[mBEEF] YScB4 [Immm, no. 71]: ΔEf = -0.68 eV atom⁻¹
[vdW-DF2] Ni2CuIn [P4/mmm, no. 123]: density of states within about 0.4 eV of the Fermi energy = 0.596 states/eV per atom
[MACE-MPA-0 (machine-learned potential)] IrRhZnGa [F-43m, no. 216], +3% biaxial strain in the (110) plane, other dimensions held: minimum optical phonon frequency ω_min at the Γ point (imaginary modes negative) = 125.8 1/cm
[DFT (LDA)] LuPtSi [Pnma, no. 62]: calculated band-gap energy = 0.00 eV
[MACE-MPA-0 (machine-learned potential)] In2GaAlP3As [Cm, no. 8]: minimum optical phonon frequency ω_min at the Γ point (imaginary modes negative) = 66.60 1/cm
[CAM-B3LYP] SrAl2P2 [R-3m], on the lattice of SrIn2P2: calculated minimum direct band gap = 3.478 eV
[SOGGA] Pb5S4Te [R-3m, no. 166] (remark: doubtful): effective mass of electrons = 0.13 m₀
[DFT (LDA)] Zn2InAl3O8 [R-3m, no. 166]: calculated band-gap energy = 3.00 eV